PBE+U predicts that MgCr₂P₄O₁₄ (space group P1̄) has a lattice constant a of 4.810 Å, a lattice constant b of 6.930 Å and a lattice constant c of 7.779 Å.

HSE gives Y2O3 (space group R-3c) a calculated band gap of 6.1 eV. In the lab, Y2O3 (Ia-3) shows a band gap of 5.6 eV (approximate value).

GGA-PBEsol gives SrSe₂ (space group I4/mcm) (constrained to the SrS₂ lattice) (remark: without LO-TO splitting) a top optical phonon of 288 cm-1.

PBE+D3(BJ) gives ordered PtS₀.₅Se₀.₅Te (space group P3m1) a density of states within about 0.2 eV of the Fermi level of 0.496 states/eV per atom.

r²SCAN predicts that ZrMoN₂ (space group P6̄m2) has a lowest optical phonon at the zone centre (negative if imaginary) of 97.69 cm⁻¹.

rev-vdW-DF2 predicts that an isolated sheet of PbO (remark: without LO-TO splitting) has a top optical phonon of 488 cm-1.

GGA-PBE predicts that CaPbAl₄Te₈ (space group P422) has a volume of 33 Å³/atom.

GGA-PBEsol gives ordered Hg₀.₅Cd₀.₅Se₀.₅Te₀.₅ (space group R3m) a volume of 31 Å³/atom.

GGA-PBEsol predicts that WMo₅N₆ (space group C2/m) (-2% uniaxial strain parallel to [010]) has a longest distance from W to its first shell of neighbours of 2.146 Å and a mean transverse strain of 0.513 %.

Stillinger-Weber (force field) gives ordered Cd₀.₇₅Hg₀.₂₅S₀.₇₅Se₀.₂₅ (space group Pm) (+1.5% uniaxial strain parallel to [001]) a volume of 26 Å³/atom.

GGA-PBEsol predicts that ScIn₂YN₄ (space group P3m1) has an elastic Debye temperature of 346.3 K.

HSE06@PBE predicts that GeZrSi₂O₈ (space group Amm2) (at p = 1.5 GPa) has a calculated smallest direct gap of 5.423 eV.

GGA-PBEsol gives an isolated sheet of TaO₂ a density of states within about 0.2 eV of the Fermi level of 0.881 states/eV per atom.

SevenNet-l3i5+D3(BJ) (machine-learned potential) gives ordered Na₀.₅Li₀.₅Ta₀.₅Nb₀.₅O₃ (space group R3) a volume of 11 Å³/atom.

GGA-PBEsol gives PtNi₃Al₄ (space group R3) (+0.5% uniaxial strain parallel to [0001]) a lattice constant a of 6.572 Å, a lattice constant c of 8.146 Å, a density of 7.832 g/cm³, a mean distance to the nearest neighbour of 2.422 Å, a shortest distance from Ni to its first shell of neighbours of 2.412 Å and a longest distance from Ni to its first shell of neighbours of 2.900 Å.

GGA-PBEsol predicts that Sr₂MgReS₆ (space group Fm3̄m) (starting from the Fm-3m structure) has a calculated band gap of 0.0 eV.